Simulation summary

CoFe (space group P-3m1) | PET-OMat-S (machine-learned potential) | heat of formation: 0.0 eV atom⁻¹
ZnNi2Br6 (space group P-31m) | rVV10 | heat of formation: -0.8 eV atom⁻¹
La2AgPtGa4Al8 (space group I4/mmm) | r2SCAN+rVV10 | heat of formation: -0.6 eV atom⁻¹
Y3ZrIr2Rh2 (space group P4mm) | SCAN (remark: doubtful: it includes the strain energy of another functional's geometry) | heat of formation: -1.0 eV atom⁻¹
LiNbO3-type MgTiO3 (space group R3c) | GGA-PBEsol | heat of formation: -3.0 eV atom⁻¹; vs measured: MgTiO3 (R-3): formation enthalpy -1571.8 kJ/mol, or -3.2581 eV/atom (298 K)
Nb5WC3N3 (space group P3m1) | GGA-PBEsol | heat of formation: -0.8 eV atom⁻¹
Zr8NiRuGa2 (space group P422) | r²SCAN | heat of formation: -0.4 eV atom⁻¹
Cd3S2Te (space group Cc) | r²SCAN | heat of formation: -0.7 eV atom⁻¹
Na2YScTe4 (space group P2/m) | GGA-PBEsol | heat of formation: -1.2 eV atom⁻¹
Ge7S5SeTe (space group R3m) | MACE-MPA-0 (machine-learned potential) | heat of formation: -0.2 eV atom⁻¹
YSc2P3 (space group I4/mmm) | vdW-DF-cx | heat of formation: -1.6 eV atom⁻¹
VCoGe (space group P6_3mc) | rMS-RPBEl | heat of formation: -0.3 eV atom⁻¹
MgPbSnS3 (space group P3m1) | MACE-MPA-0 (machine-learned potential) | heat of formation: -0.7 eV atom⁻¹
Zr4Ti2VBi (space group Amm2) | MACE-MPA-0 (machine-learned potential) | heat of formation: 0.0 eV atom⁻¹
LuGa2Al2 (space group I4/mmm) | GGA-PBEsol | heat of formation: -0.3 eV atom⁻¹
Pt2B (space group P4/mmm) | RPA@PBEsol (remark: doubtful: it includes the strain energy of another functional's geometry) | heat of formation: -0.1 eV atom⁻¹
CuHfN2 (space group I41/amd) | r²SCAN | heat of formation: -0.9 eV atom⁻¹
PbHg2Se2Te (space group P3m1) | PET-OMAD-S (machine-learned potential) | heat of formation: -0.2 eV atom⁻¹
Pd4CuIn (space group F-43m) | MACE-MPA-0 (machine-learned potential) | heat of formation: 0.0 eV atom⁻¹
YSc2S3 (space group P-3m1) | DFT-LDA (remark: doubtful: it includes the strain energy of another functional's geometry) | heat of formation: -2.2 eV atom⁻¹
Cr3Re4 (space group I4/mmm) | r²SCAN | heat of formation: 0.2 eV atom⁻¹
C4Br6 (space group C2/m) | PBEsol+D3(BJ) (remark: doubtful: it includes the strain energy of another functional's geometry) | heat of formation: 0.3 eV atom⁻¹
WNb4 (space group C2/m) | RPA@r2SCAN | heat of formation: 0.0 eV atom⁻¹
Mg2TiVIr2Zn2 (space group P-4m2) | SevenNet-0 (machine-learned potential) | heat of formation: -0.3 eV atom⁻¹